Relaxed structures from a DFT study of the reaction N-H* + N-Zr(C5H5)(NMe2)2* → (N)2Zr(C5H5)(NMe2)* + HNMe2 (later ligand exchange; following N-H* + ZrCp(NMe2)3 → N-Zr(C5H5)(NMe2)2* + HNMe2; the grafted Zr is bonded to one NH of the surface) on β-Si3N4(0001) with 6.0 NH2 and 6.0 NH per nm²

They can include metastable forms, forms that only their symmetry keeps from distorting, and reference structures, such as a clean host or a free molecule. Many lattices were held, and may come from another functional. Learned potentials proposed many of the starting structures, and made any amorphous part.

A slab (9 C, 61 H, 71 N, 45 Si and 1 Zr atoms), relaxed in r2SCAN+rVV10 with the first 60 atoms held:
187
Lattice="13.1581 0 0 -6.5791 11.3953 0 0 0 27.5" pbc="T T F"
H 10.907 0.976 6
H 6.859 1.361 6
H 1.971 1.461 6
H 4.328 4.775 6
H 0.28 5.159 6
H 8.55 5.26 6
H -2.251 8.573 6
H 6.859 8.958 6
H 1.971 9.058 6
H 4.546 1.866 6.36
H -0.657 2.727 6.36
H 9.269 3.005 6.359
H -2.033 5.664 6.36
H 5.922 6.525 6.36
H 2.689 6.803 6.359
H 4.546 9.463 6.36
H -0.657 10.323 6.36
H -3.89 10.602 6.359
N 8.772 0 7.197
Si 10.487 0.212 7.197
Si 7.731 1.379 7.197
Si 1.52 2.207 7.197
N -0.203 2.392 7.197
N 4.609 2.426 7.197
N 8.752 2.779 7.197
N 2.193 3.798 7.197
Si 3.908 4.011 7.197
Si 1.152 5.177 7.197
Si 8.099 6.006 7.197
N -1.97 6.225 7.197
N 6.376 6.191 7.197
N 2.173 6.577 7.197
N -4.386 7.597 7.197
Si -2.672 7.809 7.197
Si 7.731 8.975 7.197
Si 1.52 9.804 7.197
N -0.203 9.989 7.197
N 4.609 10.023 7.197
N -4.406 10.375 7.197
N 4.386 0 8.649
N 10.985 1.02 8.649
N 1.97 1.372 8.649
N 6.783 1.406 8.649
Si 5.059 1.591 8.649
Si -1.152 2.42 8.649
Si 9.251 3.586 8.649
N -2.193 3.799 8.649
N 4.406 4.818 8.649
N 0.203 5.205 8.649
N 8.549 5.171 8.649
Si -1.52 5.389 8.649
Si 5.427 6.218 8.649
Si 2.672 7.384 8.649
N 4.386 7.597 8.649
N -2.173 8.617 8.649
N 1.97 8.969 8.649
N 6.782 9.003 8.649
Si 5.059 9.188 8.649
Si -1.152 10.017 8.649
Si -3.908 11.183 8.649
Si 10.49 0.195 10.093
Si 7.742 1.388 10.097
Si 1.509 2.212 10.095
N -0.217 2.393 10.084
N 4.614 2.412 10.098
N 8.756 2.795 10.094
N 2.193 3.8 10.129
Si 3.913 4.001 10.1
Si 1.156 5.19 10.115
Si 8.086 6.014 10.098
N -1.95 6.215 10.101
N 6.362 6.198 10.092
N 2.178 6.592 10.099
N -4.382 7.602 10.129
Si -2.66 7.798 10.105
Si 7.739 8.989 10.103
Si 1.504 9.802 10.099
N -0.22 9.99 10.095
N 4.619 10.008 10.094
N -4.398 10.393 10.1
N 2.192 11.391 10.121
N 10.98 1.01 11.536
N 6.799 1.411 11.549
Si -1.184 2.419 11.524
Si 9.241 3.616 11.549
N 4.42 4.801 11.546
N 1.958 1.381 11.552
Si 5.083 1.586 11.553
N -2.201 3.811 11.638
N 0.227 5.209 11.583
N 8.536 5.189 11.553
Si -1.489 5.393 11.569
Si 5.419 6.209 11.555
Si 2.656 7.394 11.567
N -2.165 8.601 11.56
N 1.951 8.974 11.553
N 6.797 9.02 11.559
Si 5.074 9.181 11.556
Si -1.162 10.007 11.558
Si -3.913 11.202 11.562
N 4.387 0.003 11.656
N 4.38 7.595 11.655
N -0.18 2.434 12.888
N 4.615 2.473 12.939
N 8.743 2.747 12.933
N 6.435 6.23 12.93
N -0.154 10.021 12.939
N 4.564 10.057 12.931
Si 10.474 0.232 12.996
Si 7.728 1.376 13.009
Si 1.504 2.24 12.981
Si 3.93 4.037 13.023
Si 8.127 6.022 13.016
N -1.989 6.255 12.961
N 2.153 6.53 12.962
Si -2.665 7.827 13.03
Si 7.728 8.97 13.024
Si 1.542 9.822 13.006
N -4.418 10.351 12.958
Si 1.148 5.141 13.078
N 8.771 0.016 13.157
N 2.238 3.784 13.154
N -4.373 7.611 13.182
H 9.503 2.694 13.613
H -0.509 3.1 13.586
H -2.42 5.627 13.642
H 2.929 6.483 13.625
H 6.089 6.903 13.614
H 4.118 9.433 13.607
H -3.668 10.306 13.65
H -0.512 10.673 13.635
H 4.488 1.865 13.74
N 10.915 1.137 14.395
N 6.753 1.325 14.445
N 4.342 4.962 14.4
N 8.692 5.188 14.425
N -2.235 8.741 14.436
N 6.72 8.887 14.425
N 2.141 9.016 14.401
H 11.895 1.351 14.523
H 1.877 8.05 14.52
H 6.021 9.608 14.542
H 1.249 0.608 14.631
N 1.657 1.537 14.563
H 8.362 4.242 14.56
N 0.356 4.876 14.574
H 5.301 5.211 14.585
H -1.248 8.896 14.593
H 6.257 2.175 14.681
H -0.475 5.435 14.745
H 2.575 1.511 14.994
H 3.759 4.938 15.232
H 10.485 0.829 15.258
H 7.266 0.996 15.254
H 8.616 5.726 15.279
H -2.687 8.416 15.282
H 7.204 8.687 15.291
H 2.073 9.528 15.27
H 11.159 3.259 15.679
H 1.357 6.737 15.701
Zr 1.174 3.685 16.224
H 4.866 2.195 16.385
H 2.841 7.308 16.521
C -1.372 3.31 16.557
C 1.923 6.707 16.631
H 3.312 0.438 16.788
H 4.456 3.867 16.804
H 12.41 1.186 16.864
N 2.845 2.513 16.944
N 2.232 5.334 16.973
H -1.367 5.484 17.032
C 4.252 2.828 17.053
H 1.642 0.792 17.245
C -0.703 2.222 17.173
C -1.046 4.479 17.276
C 2.672 1.135 17.366
H 1.313 7.195 17.415
H 4.633 2.646 18.075
H 3.868 5.818 18.23
C 0.03 2.729 18.276
C -0.183 4.123 18.336
C 2.88 5.33 18.273
H 2.951 0.994 18.426
H 3.013 4.315 18.647
H 0.652 2.156 18.949
H 2.287 5.896 19.013
H 0.25 4.799 19.06

A slab (9 C, 61 H, 71 N, 45 Si and 1 Zr atoms), relaxed in r2SCAN+rVV10 with the first 60 atoms held:
187
Lattice="13.1581 0 0 -6.5791 11.3953 0 0 0 27.5" pbc="T T F"
H 10.907 0.976 6
H 6.859 1.361 6
H 1.971 1.461 6
H 4.328 4.775 6
H 0.28 5.159 6
H 8.55 5.26 6
H -2.251 8.573 6
H 6.859 8.958 6
H 1.971 9.058 6
H 4.546 1.866 6.36
H -0.657 2.727 6.36
H 9.269 3.005 6.359
H -2.033 5.664 6.36
H 5.922 6.525 6.36
H 2.689 6.803 6.359
H 4.546 9.463 6.36
H -0.657 10.323 6.36
H -3.89 10.602 6.359
N 8.772 0 7.197
Si 10.487 0.212 7.197
Si 7.731 1.379 7.197
Si 1.52 2.207 7.197
N -0.203 2.392 7.197
N 4.609 2.426 7.197
N 8.752 2.779 7.197
N 2.193 3.798 7.197
Si 3.908 4.011 7.197
Si 1.152 5.177 7.197
Si 8.099 6.006 7.197
N -1.97 6.225 7.197
N 6.376 6.191 7.197
N 2.173 6.577 7.197
N -4.386 7.597 7.197
Si -2.672 7.809 7.197
Si 7.731 8.975 7.197
Si 1.52 9.804 7.197
N -0.203 9.989 7.197
N 4.609 10.023 7.197
N -4.406 10.375 7.197
N 4.386 0 8.649
N 10.985 1.02 8.649
N 1.97 1.372 8.649
N 6.783 1.406 8.649
Si 5.059 1.591 8.649
Si -1.152 2.42 8.649
Si 9.251 3.586 8.649
N -2.193 3.799 8.649
N 4.406 4.818 8.649
N 0.203 5.205 8.649
N 8.549 5.171 8.649
Si -1.52 5.389 8.649
Si 5.427 6.218 8.649
Si 2.672 7.384 8.649
N 4.386 7.597 8.649
N -2.173 8.617 8.649
N 1.97 8.969 8.649
N 6.782 9.003 8.649
Si 5.059 9.188 8.649
Si -1.152 10.017 8.649
Si -3.908 11.183 8.649
Si 10.49 0.195 10.093
Si 7.741 1.388 10.098
Si 1.509 2.212 10.095
N -0.217 2.393 10.084
N 4.614 2.412 10.098
N 8.756 2.795 10.094
N 2.193 3.8 10.128
Si 3.913 4.001 10.1
Si 1.155 5.189 10.114
Si 8.086 6.014 10.098
N -1.951 6.215 10.101
N 6.362 6.197 10.092
N 2.177 6.592 10.098
N -4.383 7.602 10.129
Si -2.661 7.798 10.105
Si 7.739 8.989 10.103
Si 1.504 9.802 10.099
N -0.221 9.99 10.095
N 4.619 10.008 10.094
N -4.398 10.393 10.1
N 2.192 11.392 10.121
N 10.98 1.01 11.537
N 6.799 1.412 11.549
Si -1.182 2.419 11.526
Si 9.241 3.615 11.549
N 4.419 4.801 11.545
N 1.958 1.382 11.552
Si 5.082 1.587 11.553
N -2.201 3.81 11.639
N 0.226 5.209 11.582
N 8.537 5.188 11.552
Si -1.49 5.392 11.568
Si 5.419 6.209 11.555
Si 2.657 7.395 11.566
N -2.165 8.601 11.561
N 1.951 8.974 11.552
N 6.797 9.02 11.559
Si 5.074 9.181 11.556
Si -1.162 10.006 11.558
Si -3.913 11.202 11.563
N 4.387 0.003 11.657
N 4.38 7.595 11.655
N -0.177 2.432 12.89
N 4.614 2.475 12.939
N 8.742 2.747 12.934
N 6.435 6.229 12.929
N -0.154 10.019 12.939
N 4.564 10.057 12.93
Si 10.473 0.231 12.994
Si 7.727 1.376 13.009
Si 1.507 2.24 12.983
Si 3.928 4.039 13.022
Si 8.126 6.021 13.015
N -1.99 6.254 12.961
N 2.152 6.531 12.961
Si -2.665 7.827 13.03
Si 7.728 8.969 13.023
Si 1.542 9.822 13.005
N -4.419 10.35 12.957
Si 1.148 5.143 13.076
N 8.77 0.016 13.156
N 2.236 3.786 13.153
N -4.373 7.61 13.182
H 9.502 2.693 13.613
H -0.507 3.097 13.589
H -2.424 5.627 13.64
H 2.928 6.484 13.625
H 6.09 6.904 13.613
H 4.119 9.432 13.607
H -3.669 10.306 13.649
H -0.513 10.671 13.635
H 4.497 1.87 13.743
N 10.914 1.135 14.394
N 6.75 1.323 14.444
N 4.338 4.967 14.397
N 8.692 5.189 14.425
N -2.235 8.74 14.436
N 6.719 8.885 14.424
N 2.144 9.016 14.399
H 11.896 1.343 14.52
H 1.883 8.05 14.519
H 6.022 9.607 14.546
H 1.283 0.599 14.63
N 1.673 1.537 14.562
H 8.363 4.242 14.56
N 0.353 4.885 14.572
H 5.296 5.217 14.585
H -1.248 8.896 14.592
H 6.263 2.176 14.688
H -0.479 5.442 14.738
H 2.593 1.53 14.99
H 3.752 4.947 15.226
H 10.487 0.825 15.257
H 7.26 0.983 15.251
H 8.611 5.727 15.279
H -2.688 8.417 15.282
H 7.2 8.675 15.289
H 2.076 9.527 15.269
H 11.174 3.242 15.655
H 1.287 6.778 15.722
Zr 1.171 3.711 16.226
H 4.918 2.311 16.443
C -1.366 3.292 16.54
H 2.745 7.375 16.568
C 1.842 6.749 16.658
H 3.403 0.514 16.809
H 12.449 1.175 16.822
H 4.448 3.973 16.839
N 2.871 2.575 16.931
N 2.184 5.381 16.988
H -1.399 5.46 17.042
C -0.686 2.207 17.147
C 4.264 2.93 17.087
H 1.707 0.822 17.2
C -1.064 4.457 17.275
C 2.722 1.195 17.357
H 1.21 7.21 17.441
H 4.614 2.764 18.122
C 0.031 2.711 18.262
C -0.203 4.1 18.338
C 2.82 5.38 18.294
H 3.799 5.887 18.265
H 2.964 1.07 18.428
H 2.968 4.366 18.664
H 0.657 2.138 18.931
H 2.209 5.929 19.032
H 0.213 4.774 19.074

A slab (9 C, 61 H, 71 N, 45 Si and 1 Zr atoms), relaxed in r2SCAN+rVV10 with the first 60 atoms held:
187
Lattice="13.1581 0 0 -6.5791 11.3953 0 0 0 27.5" pbc="T T F"
H 10.907 0.976 6
H 6.859 1.361 6
H 1.971 1.461 6
H 4.328 4.775 6
H 0.28 5.159 6
H 8.55 5.26 6
H -2.251 8.573 6
H 6.859 8.958 6
H 1.971 9.058 6
H 4.546 1.866 6.36
H -0.657 2.727 6.36
H 9.269 3.005 6.359
H -2.033 5.664 6.36
H 5.922 6.525 6.36
H 2.689 6.803 6.359
H 4.546 9.463 6.36
H -0.657 10.323 6.36
H -3.89 10.602 6.359
N 8.772 0 7.197
Si 10.487 0.212 7.197
Si 7.731 1.379 7.197
Si 1.52 2.207 7.197
N -0.203 2.392 7.197
N 4.609 2.426 7.197
N 8.752 2.779 7.197
N 2.193 3.798 7.197
Si 3.908 4.011 7.197
Si 1.152 5.177 7.197
Si 8.099 6.006 7.197
N -1.97 6.225 7.197
N 6.376 6.191 7.197
N 2.173 6.577 7.197
N -4.386 7.597 7.197
Si -2.672 7.809 7.197
Si 7.731 8.975 7.197
Si 1.52 9.804 7.197
N -0.203 9.989 7.197
N 4.609 10.023 7.197
N -4.406 10.375 7.197
N 4.386 0 8.649
N 10.985 1.02 8.649
N 1.97 1.372 8.649
N 6.783 1.406 8.649
Si 5.059 1.591 8.649
Si -1.152 2.42 8.649
Si 9.251 3.586 8.649
N -2.193 3.799 8.649
N 4.406 4.818 8.649
N 0.203 5.205 8.649
N 8.549 5.171 8.649
Si -1.52 5.389 8.649
Si 5.427 6.218 8.649
Si 2.672 7.384 8.649
N 4.386 7.597 8.649
N -2.173 8.617 8.649
N 1.97 8.969 8.649
N 6.782 9.003 8.649
Si 5.059 9.188 8.649
Si -1.152 10.017 8.649
Si -3.908 11.183 8.649
N 8.768 0 10.125
Si 10.488 0.196 10.093
Si 7.736 1.392 10.101
Si 1.51 2.209 10.105
N -0.215 2.389 10.085
N 4.612 2.411 10.092
N 8.756 2.795 10.094
N 2.193 3.801 10.148
Si 3.915 3.999 10.099
Si 1.158 5.192 10.11
Si 8.087 6.011 10.098
N -1.957 6.212 10.098
N 6.362 6.192 10.089
N 2.18 6.593 10.096
N -4.385 7.601 10.131
Si -2.664 7.797 10.103
Si 7.738 8.992 10.105
Si 1.504 9.805 10.101
N -0.22 9.99 10.094
N 4.618 10.009 10.093
N -4.4 10.395 10.102
N 10.979 1.004 11.54
Si -1.174 2.407 11.529
N 4.415 4.802 11.544
Si 5.419 6.212 11.55
N 1.965 1.385 11.566
N 6.788 1.423 11.553
Si 5.068 1.584 11.552
Si 9.243 3.607 11.553
N 10.963 3.8 11.644
N 0.221 5.22 11.571
N 8.544 5.185 11.551
Si -1.499 5.387 11.563
Si 2.666 7.405 11.557
N 4.386 7.599 11.644
N -2.165 8.599 11.555
N 1.949 8.977 11.556
N 6.8 9.031 11.563
Si 5.078 9.186 11.557
Si -1.164 10.005 11.554
Si -3.913 11.201 11.567
N -2.195 11.393 11.649
N -0.157 2.421 12.892
N 4.542 2.451 12.927
N 8.745 2.73 12.933
N 6.449 6.257 12.908
N 2.169 6.544 12.948
N -0.161 10.019 12.936
N 4.553 10.051 12.933
Si 10.459 0.225 12.995
Si 7.713 1.369 13.015
Si 1.538 2.2 13.035
Si 3.927 4.045 13.023
Si 8.135 6.03 13.008
N -1.997 6.25 12.952
Si -2.661 7.827 13.024
Si 7.73 8.978 13.031
Si 1.531 9.807 13.02
N -4.42 10.362 12.967
Si 1.131 5.194 13.057
N 8.758 0.004 13.173
N -4.368 7.618 13.186
N 2.203 3.819 13.253
H 4.176 1.834 13.648
H 9.509 2.671 13.609
H -0.543 3.068 13.578
H -2.417 5.625 13.642
H 2.937 6.486 13.621
H 6.099 6.922 13.598
H 4.127 9.42 13.614
H -0.509 10.686 13.626
H -3.682 10.338 13.672
N 10.906 1.146 14.381
N 6.715 1.313 14.429
N 4.434 4.972 14.355
H 5.417 5.183 14.433
N 8.683 5.183 14.415
N -2.204 8.725 14.429
N 6.718 8.889 14.428
N 2.095 8.983 14.429
H 11.893 1.341 14.48
H 8.361 4.229 14.519
H -1.212 8.891 14.543
H 6.037 9.628 14.548
N 1.884 1.679 14.634
H 6.082 2.089 14.581
N 0.334 5.001 14.56
H 1.797 8.026 14.563
H -0.457 5.584 14.799
H 1.538 0.755 14.877
H 3.976 4.732 15.241
H 10.505 0.83 15.254
H 7.224 1.091 15.276
H 8.573 5.703 15.276
H -2.605 8.353 15.281
H 7.211 8.699 15.291
H 2.04 9.515 15.288
Zr 1.311 3.5 15.689
H 11.294 3.194 15.902
H 3.405 0.417 15.974
H -0.48 0.926 16.374
H 2.145 6.343 16.521
C -1.041 3.076 16.593
H -3.886 9.483 16.563
N 2.916 4.397 16.678
H -1.442 10.141 16.673
C -0.311 1.89 16.832
H -5.09 10.765 16.814
N 3.46 0.062 16.925
H 5.508 0.449 17.025
H 3.85 6.269 16.994
C 2.87 5.776 17.114
C -4.102 10.411 17.122
H 3.758 2.542 17.212
C -1.769 11.031 17.238
H 4.877 3.922 17.317
C -0.478 4.096 17.403
H -0.8 5.129 17.435
C 3.83 3.604 17.471
C 0.702 2.177 17.782
H 1.459 1.487 18.134
C 0.577 3.533 18.149
H 2.588 5.867 18.178
H -4.156 10.152 18.186
H -1.699 10.796 18.306
H 3.621 3.693 18.553
H 1.212 4.06 18.849

A slab (9 C, 61 H, 71 N, 45 Si and 1 Zr atoms), relaxed in r2SCAN+rVV10 with the first 60 atoms held:
187
Lattice="13.1581 0 0 -6.5791 11.3953 0 0 0 27.5" pbc="T T F"
H 10.907 0.976 6
H 6.859 1.361 6
H 1.971 1.461 6
H 4.328 4.775 6
H 0.28 5.159 6
H 8.55 5.26 6
H -2.251 8.573 6
H 6.859 8.958 6
H 1.971 9.058 6
H 4.546 1.866 6.36
H -0.657 2.727 6.36
H 9.269 3.005 6.359
H -2.033 5.664 6.36
H 5.922 6.525 6.36
H 2.689 6.803 6.359
H 4.546 9.463 6.36
H -0.657 10.323 6.36
H -3.89 10.602 6.359
N 8.772 0 7.197
Si 10.487 0.212 7.197
Si 7.731 1.379 7.197
Si 1.52 2.207 7.197
N -0.203 2.392 7.197
N 4.609 2.426 7.197
N 8.752 2.779 7.197
N 2.193 3.798 7.197
Si 3.908 4.011 7.197
Si 1.152 5.177 7.197
Si 8.099 6.006 7.197
N -1.97 6.225 7.197
N 6.376 6.191 7.197
N 2.173 6.577 7.197
N -4.386 7.597 7.197
Si -2.672 7.809 7.197
Si 7.731 8.975 7.197
Si 1.52 9.804 7.197
N -0.203 9.989 7.197
N 4.609 10.023 7.197
N -4.406 10.375 7.197
N 4.386 0 8.649
N 10.985 1.02 8.649
N 1.97 1.372 8.649
N 6.783 1.406 8.649
Si 5.059 1.591 8.649
Si -1.152 2.42 8.649
Si 9.251 3.586 8.649
N -2.193 3.799 8.649
N 4.406 4.818 8.649
N 0.203 5.205 8.649
N 8.549 5.171 8.649
Si -1.52 5.389 8.649
Si 5.427 6.218 8.649
Si 2.672 7.384 8.649
N 4.386 7.597 8.649
N -2.173 8.617 8.649
N 1.97 8.969 8.649
N 6.782 9.003 8.649
Si 5.059 9.188 8.649
Si -1.152 10.017 8.649
Si -3.908 11.183 8.649
N 8.774 0 10.135
Si 10.494 0.202 10.101
Si 7.738 1.39 10.101
Si 1.506 2.21 10.101
N -0.22 2.395 10.096
N 4.615 2.412 10.09
N 8.76 2.792 10.094
N 2.191 3.8 10.134
Si 3.912 3.998 10.1
Si 1.155 5.192 10.114
Si 8.084 6.007 10.099
N -1.96 6.21 10.095
N 6.361 6.193 10.09
N 2.18 6.592 10.096
N -4.386 7.597 10.134
Si -2.665 7.795 10.099
Si 7.737 8.988 10.102
Si 1.506 9.804 10.102
N -0.218 9.987 10.093
N 4.618 10.013 10.093
N -4.402 10.39 10.093
Si 5.07 1.578 11.547
Si 5.411 6.212 11.545
N 10.995 1.004 11.557
N 1.948 1.38 11.555
N 6.792 1.417 11.552
Si -1.159 2.413 11.56
Si 9.246 3.602 11.554
N 4.42 4.799 11.551
N 0.222 5.232 11.581
N 8.525 5.174 11.555
Si -1.497 5.389 11.558
Si 2.666 7.398 11.558
N 4.384 7.601 11.637
N -2.167 8.595 11.552
N 1.95 8.972 11.557
N 6.793 9.023 11.556
Si 5.073 9.185 11.553
Si -1.166 10.003 11.552
Si -3.918 11.202 11.554
N -2.198 11.388 11.637
N -2.192 3.802 11.653
N -0.15 2.435 12.943
N 4.544 2.43 12.922
N 8.759 2.713 12.931
N -2.051 6.247 12.937
N 6.416 6.251 12.921
N 2.198 6.522 12.945
N -0.162 10.019 12.933
N 4.554 10.045 12.936
N -4.411 10.329 12.938
Si 10.471 0.223 13.012
Si 7.718 1.358 13.015
Si 1.55 2.221 13.02
Si 3.909 4.015 13.01
Si 8.102 6.017 13.008
Si -2.695 7.835 13.014
Si 7.716 8.97 13.021
Si 1.53 9.804 13.017
Si 1.147 5.173 13.076
N 2.205 3.809 13.189
N 8.764 7.603 13.19
N 2.19 11.392 13.183
H 4.107 1.803 13.601
H 9.519 2.659 13.611
H -0.489 3.114 13.626
H -2.539 5.604 13.566
H 2.945 6.513 13.638
H 6.078 6.934 13.6
H 4.136 9.409 13.617
H -3.651 10.289 13.619
H -0.502 10.699 13.615
H -0.626 5.83 14.239
N 10.931 1.124 14.422
N 6.713 1.295 14.417
N 2.123 1.405 14.429
N 4.461 4.859 14.413
H 5.45 5.087 14.387
N 8.633 5.148 14.402
N -2.252 8.756 14.405
N 6.714 8.896 14.427
N 2.071 8.967 14.433
H 11.925 1.303 14.504
H 6.021 2.024 14.526
H 8.323 4.186 14.468
N 0.167 5.223 14.488
H 1.802 0.458 14.576
H 1.708 8.03 14.565
H -1.273 8.956 14.559
H 6.044 9.64 14.565
H 10.563 0.729 15.28
H 7.2 1.106 15.283
H 1.98 1.982 15.254
H 4.246 4.358 15.268
H 8.52 5.632 15.283
H -2.735 8.53 15.262
H 7.201 8.667 15.284
H 1.979 9.513 15.282
H -2.482 6.398 15.583
H 2.57 5.344 15.883
H 3.048 7.023 16.064
H 10.466 3.818 16.238
H -0.821 2.151 16.517
C -2.171 5.964 16.519
H 0.588 1.092 16.633
Zr 0.186 5.027 16.587
C 2.722 6.138 16.632
C -2.273 4.594 16.868
C 0.097 1.969 17.084
N 0.955 3.139 17.073
H 3.566 5.817 17.265
H 2.744 2.057 17.433
N 1.511 6.36 17.393
C -1.548 6.645 17.585
H -1.298 7.697 17.605
H 1.915 8.388 17.816
C 2.151 2.888 17.854
H 2.792 3.771 17.889
H -0.19 1.681 18.111
C -1.722 4.435 18.163
C 1.65 7.446 18.326
C -1.265 5.698 18.601
H -1.638 3.508 18.711
H 1.908 2.609 18.894
H 0.725 7.608 18.881
H 2.451 7.245 19.056
H -0.772 5.898 19.543

A slab (7 C, 54 H, 70 N, 45 Si and 1 Zr atoms), relaxed in r2SCAN+rVV10 with the first 60 atoms held:
177
Lattice="13.1581 0 0 -6.5791 11.3953 0 0 0 27.5" pbc="T T F"
H 10.907 0.976 6
H 6.859 1.361 6
H 1.971 1.461 6
H 4.328 4.775 6
H 0.28 5.159 6
H 8.55 5.26 6
H -2.251 8.573 6
H 6.859 8.958 6
H 1.971 9.058 6
H 4.546 1.866 6.36
H -0.657 2.727 6.36
H 9.269 3.005 6.359
H -2.033 5.664 6.36
H 5.922 6.525 6.36
H 2.689 6.803 6.359
H 4.546 9.463 6.36
H -0.657 10.323 6.36
H -3.89 10.602 6.359
N 8.772 0 7.197
Si 10.487 0.212 7.197
Si 7.731 1.379 7.197
Si 1.52 2.207 7.197
N -0.203 2.392 7.197
N 4.609 2.426 7.197
N 8.752 2.779 7.197
N 2.193 3.798 7.197
Si 3.908 4.011 7.197
Si 1.152 5.177 7.197
Si 8.099 6.006 7.197
N -1.97 6.225 7.197
N 6.376 6.191 7.197
N 2.173 6.577 7.197
N -4.386 7.597 7.197
Si -2.672 7.809 7.197
Si 7.731 8.975 7.197
Si 1.52 9.804 7.197
N -0.203 9.989 7.197
N 4.609 10.023 7.197
N -4.406 10.375 7.197
N 4.386 0 8.649
N 10.985 1.02 8.649
N 1.97 1.372 8.649
N 6.783 1.406 8.649
Si 5.059 1.591 8.649
Si -1.152 2.42 8.649
Si 9.251 3.586 8.649
N -2.193 3.799 8.649
N 4.406 4.818 8.649
N 0.203 5.205 8.649
N 8.549 5.171 8.649
Si -1.52 5.389 8.649
Si 5.427 6.218 8.649
Si 2.672 7.384 8.649
N 4.386 7.597 8.649
N -2.173 8.617 8.649
N 1.97 8.969 8.649
N 6.782 9.003 8.649
Si 5.059 9.188 8.649
Si -1.152 10.017 8.649
Si -3.908 11.183 8.649
N 8.769 0 10.126
Si 10.489 0.196 10.093
Si 7.736 1.392 10.101
Si 1.51 2.21 10.104
N -0.215 2.389 10.085
N 4.613 2.411 10.093
N 8.757 2.795 10.094
N 2.193 3.8 10.148
Si 3.915 3.998 10.098
Si 1.157 5.192 10.111
Si 8.088 6.011 10.099
N -1.956 6.212 10.1
N 6.363 6.191 10.088
N 2.179 6.593 10.096
N -4.385 7.601 10.129
Si -2.663 7.797 10.104
Si 7.738 8.991 10.104
Si 1.504 9.805 10.101
N -0.22 9.989 10.094
N 4.618 10.01 10.093
N -4.399 10.394 10.1
N 10.98 1.005 11.54
Si -1.173 2.408 11.53
N 4.415 4.802 11.542
Si 5.42 6.212 11.548
N 1.966 1.384 11.562
N 6.788 1.422 11.553
Si 5.068 1.583 11.553
Si 9.244 3.607 11.554
N -2.194 3.801 11.647
N 0.222 5.219 11.575
N 8.545 5.185 11.551
Si -1.498 5.389 11.567
Si 2.667 7.405 11.556
N 4.387 7.599 11.643
N -2.165 8.599 11.558
N 1.95 8.976 11.555
N 6.8 9.029 11.561
Si 5.079 9.186 11.556
Si -1.163 10.004 11.556
Si -3.912 11.199 11.565
N -2.194 11.392 11.648
N -0.154 2.421 12.893
N 4.542 2.45 12.927
N 8.745 2.73 12.933
N 6.451 6.257 12.905
N 2.171 6.544 12.946
N -0.162 10.014 12.939
N 4.553 10.051 12.932
Si 10.458 0.225 12.994
Si 7.714 1.368 13.016
Si 1.541 2.194 13.031
Si 3.927 4.044 13.02
Si 8.136 6.029 13.008
N -1.991 6.256 12.957
Si -2.661 7.831 13.031
Si 7.731 8.977 13.028
Si 1.53 9.805 13.019
N -4.424 10.364 12.964
Si 1.134 5.195 13.061
N 8.758 0.002 13.172
N -4.368 7.618 13.183
N 2.203 3.816 13.253
H 9.506 2.673 13.612
H -0.539 3.067 13.58
H -2.403 5.63 13.65
H 2.938 6.489 13.621
H 6.101 6.923 13.595
H 4.128 9.419 13.612
H -0.509 10.684 13.626
H 4.175 1.834 13.651
H -3.688 10.346 13.67
N 4.437 4.979 14.346
N 10.908 1.145 14.379
N 6.715 1.306 14.426
H 5.423 5.186 14.41
N 8.682 5.185 14.418
N -2.228 8.735 14.439
N 6.719 8.886 14.427
N 2.097 8.984 14.43
H 11.896 1.336 14.474
H 8.352 4.234 14.531
N 1.9 1.679 14.628
H 6.074 2.075 14.576
N 0.356 5.005 14.574
H 1.795 8.029 14.57
H -1.245 8.914 14.59
H 6.04 9.626 14.552
H -0.427 5.595 14.827
H 1.639 0.735 14.891
H 4.001 4.711 15.235
H 10.509 0.825 15.253
H 7.213 1.076 15.276
H 8.58 5.711 15.277
H -2.676 8.409 15.286
H 7.207 8.679 15.289
H 2.037 9.523 15.283
Zr 1.334 3.477 15.676
H 11.316 3.169 15.907
H -0.457 0.894 16.345
C -1.016 3.042 16.593
N 2.985 4.282 16.674
H 2.22 6.235 16.696
C -0.289 1.852 16.815
H 3.906 2.416 16.942
H 3.95 6.126 17.055
C 2.977 5.627 17.204
H 4.957 3.805 17.27
C 3.924 3.427 17.364
C -0.449 4.052 17.415
H -0.772 5.083 17.463
C 0.728 2.126 17.762
H 1.464 1.42 18.125
C 0.608 3.478 18.15
H 2.762 5.649 18.287
H 3.704 3.351 18.445
H 1.246 3.994 18.854
